Calculated properties

Calculations on monoclinic Bi2 Se3 (space group P2_1/m) (-3% biaxial strain in the (100) plane) with r2SCANh+SOC yield a calculated minimum vertical band gap of 1.057 eV, a strain energy of 10.69 meV per atom and a direction-averaged in-plane stress σip (positive for tension) of -1.738 GPa. In the lab, unstrained Bi2 Se3 (tetradymite, R-3m) shows a band gap of 0.27 eV (298 K).
With GLLB-SC, we obtain for rhombohedral Bi1 S3 Sc1 (space group R3c) (-1.6% uniaxial strain along [1-100]) a calculated minimum vertical band gap of 3.019 eV.
Calculations on Cs4KCuO2Te (space group P4/mmm) with hybrid DFT (HSE06) yield a calculated minimum vertical band gap of 2.024 eV.
Calculations on rhombohedral Be3 S5 Zn2 (space group R3m) with HSE12 yield a calculated minimum vertical band gap of 4.776 eV.
Calculations on orthorhombic Ba2 O5 Rb1 Ta1 (space group Immm) with evGW0@r2SCAN yield a calculated minimum vertical band gap of 4.843 eV.
With LDA (VWN), we obtain for tetragonal ordered In0.5Al0.5Sb (space group P-4m2) (+0.8% biaxial strain in the (001) plane) a calculated minimum vertical band gap of 0.226 eV.
With M06-2X, we obtain for monoclinic Ba2 Cu2 S1 Se1 Te1 (space group Cm) (-1% biaxial strain in the (001) plane) a calculated minimum vertical band gap of 4.119 eV.
Calculations on cubic K2 Na1 Sb1 (space group F-43m) with DFT (r2SCAN) yield a calculated minimum vertical band gap of 1.343 eV.